DFT-HSE06 run on monoclinic RbAsCl2F2 [C2] (remark: doubtful: it includes the strain energy of another functional's geometry) finished: mixing energy relative to RbAsF4 and RbAsCl4 in the C2 structure = -13.99 meV atom⁻¹